{"compound": "Mo2RuRh3Si2", "space_group": "I4mm", "method": "r2SCAN meta-GGA", "remark": "doubtful: the cell and its end members may not have kept one structure", "formation energy referenced to the P4/mmm phases of MoRu2Si and MoRh2Si [meV per atom]": -19.68}